Calculated properties

Task: estimate the r2SCAN result for RbSbO3 (space group #163).
Answer: mean atomic volume 16.6 Å3/atom

Q: What does r2SCAN+rVV10 give for Bi2TeSe5 (space group #164)?
A: The mean atomic volume is 28.4 Å3/atom.

Q: What does r2SCAN+U give for Co2Ca3O5 (space group #164)?
A: The mean atomic volume is 12.0 Å3/atom.

Q: What does r2SCAN+U give for TiNiSiO5 (space group #12)?
A: The mean atomic volume is 10.9 Å3/atom.

Q: What does r2SCAN give for Cu2Mg5As4 (space group #115)?
A: The mean atomic volume is 18.5 Å3/atom.

Task: estimate the r2SCAN result for PdAl2O4 (space group P2/m).
Answer: mean atomic volume 10.2 Å3/atom

Q: What does r2SCAN give for Ir5Ta2Si (space group #123)?
A: The mean atomic volume is 14.7 Å3/atom.

Task: estimate the r2SCAN result for Sc5C2 (space group P63/mmc).
Answer: mean atomic volume 18.8 Å3/atom

Q: What does r2SCAN+rVV10 give for HfAl2Se5 (space group #186)?
A: The mean atomic volume is 23.8 Å3/atom.

Task: estimate the r2SCAN+rVV10 result for WTaAuTe5 (space group #12).
Answer: mean atomic volume 26.4 Å3/atom

Task: estimate the r2SCAN+rVV10 result for Ti2CuSbO6 (space group #65).
Answer: mean atomic volume 11.2 Å3/atom

Q: What does r2SCAN give for MnAs2O4 (space group #135)?
A: The mean atomic volume is 15.1 Å3/atom.

Q: What does r2SCAN+rVV10 give for NiYLaS5 (space group #12)?
A: The mean atomic volume is 20.6 Å3/atom.

Q: What does r2SCAN+rVV10 give for AlLa2Se5 (space group #1)?
A: The mean atomic volume is 25.8 Å3/atom.

Q: What does r2SCAN+U give for NiMgLa2O5 (space group #11)?
A: The mean atomic volume is 13.7 Å3/atom.

Task: estimate the r2SCAN result for Ag4Rh2Sr9 (space group #2).
Answer: mean atomic volume 33.1 Å3/atom